We ran HSE06 + SOC on the Mg0.125Zn0.875Se/MgS heterojunction, pseudomorphic on GaAs(110) and found that its conduction band discontinuity ΔE_c (positive if higher in the second layer) is 0.586 eV, its valence band discontinuity ΔE_v (positive if higher in the first layer) is 1.521 eV, its calculated bandgap of the first layer is 2.425 eV and its calculated bandgap of the second layer is 4.532 eV. We ran a dielectric-dependent hybrid + SOC on the LaIn0.75Sc0.25O3/Bi0.5La0.5InO3 heterojunction, pseudomorphic on Bi0.5La0.5InO3(001) (remark: this method failed a lab check: barrier for electrons) and found that its conduction band discontinuity ΔE_c (positive if higher in the second layer) is -0.974 eV. When the Ga0.25Al0.75P/AlP heterojunction, pseudomorphic on Ga0.25Al0.75P(001) is calculated with HSE06 + SOC, the conduction band discontinuity ΔE_c (positive if higher in the second layer) is -0.148 eV, the valence band discontinuity ΔE_v (positive if higher in the first layer) is 0.145 eV, the calculated bandgap of the first layer is 2.242 eV and the calculated bandgap of the second layer is 2.239 eV. We ran HSE06 + SOC on the Al0.25In0.75As/Ga0.1875In0.8125As heterojunction, pseudomorphic on Ga0.1875In0.8125As(001) and found that its conduction band discontinuity ΔE_c (positive if higher in the second layer) is -0.302 eV, its valence band discontinuity ΔE_v (positive if higher in the first layer) is -0.116 eV, its calculated bandgap of the first layer is 0.814 eV and its calculated bandgap of the second layer is 0.396 eV. We ran HSE06 + SOC on the GaSb0.6875As0.3125/Al0.0625In0.9375P heterojunction, pseudomorphic on InP(110) and found that its conduction band discontinuity ΔE_c (positive if higher in the second layer) is -0.277 eV, its valence band discontinuity ΔE_v (positive if higher in the first layer) is 1.051 eV, its calculated bandgap of the first layer is 0.693 eV and its calculated bandgap of the second layer is 1.468 eV. We ran a dielectric-dependent hybrid + SOC on the β-Al1.25In0.5Ga0.25O3/β-Ga1.75Al0.25O3 heterojunction, pseudomorphic on β-Al1.25In0.5Ga0.25O3(010) and found that its conduction band discontinuity ΔE_c (positive if higher in the second layer) is -0.205 eV, its calculated bandgap of the first layer is 5.591 eV and its calculated bandgap of the second layer is 5.199 eV. We ran HSE06 + SOC on the Ge/Ga0.25Al0.75As heterojunction, pseudomorphic on GaAs(110) (remark: this method failed a lab check: barrier for electrons) and found that its conduction band discontinuity ΔE_c (positive if higher in the second layer) is 0.151 eV. We ran a dielectric-dependent hybrid + SOC on the β-Ga1.75Al0.25O3/β-Al1.25In0.25Ga0.5O3 heterojunction, pseudomorphic on β-Al1.25In0.25Ga0.5O3(010) and found that its conduction band discontinuity ΔE_c (positive if higher in the second layer) is 0.486 eV, its calculated bandgap of the first layer is 5.378 eV and its calculated bandgap of the second layer is 6.031 eV. When Zn0.8125Cd0.1875Se/ZnS0.6875Te0.3125 on GaAs(110) is calculated with HSE06 + SOC, the conduction band discontinuity ΔE_c (positive if higher in the second layer) is 0.169 eV, the valence band discontinuity ΔE_v (positive if higher in the first layer) is -0.287 eV, the calculated bandgap of the first layer is 2.072 eV and the calculated bandgap of the second layer is 1.954 eV. When the KTaO3/CaSn0.5Hf0.5O3 heterojunction, pseudomorphic on CaSn0.5Hf0.5O3(001) is calculated with a dielectric-dependent hybrid + SOC (remark: this method failed a lab check: barrier for electrons), the conduction band discontinuity ΔE_c (positive if higher in the second layer) is 2.572 eV. We ran a dielectric-dependent hybrid + SOC on the PbTi0.5Zr0.5O3/LaIn0.5Ga0.5O3 heterojunction, pseudomorphic on PrScO3(001) (remark: this method failed a lab check: barrier for electrons) and found that its conduction band discontinuity ΔE_c (positive if higher in the second layer) is 1.035 eV. We ran HSE06 + SOC on the ZnSe/Mg0.8125Cd0.1875S heterojunction, pseudomorphic on GaAs(110) and found that its conduction band discontinuity ΔE_c (positive if higher in the second layer) is 0.269 eV, its valence band discontinuity ΔE_v (positive if higher in the first layer) is 1.313 eV, its calculated bandgap of the first layer is 2.318 eV and its calculated bandgap of the second layer is 3.900 eV.